tetragonal In (I4/mmm, #139) was studied in DFT (LDA), where its unit-cell edge length a equals 3.165 Å and its lattice parameter c equals 4.908 Å. Experiment gives it a = 4.594 Å (face-centred tetragonal, face-centred tetragonal cell).